## ScMnCo (space group Amm2, No. 38), +2% biaxial strain in the (100) plane
r2SCAN+rVV10 results
density of states within about 0.4 eV of the Fermi level: 0.777 states/eV per atom
spin polarisation near the Fermi level: -21.38 %
largest spin moment on one atom: 3.088 μB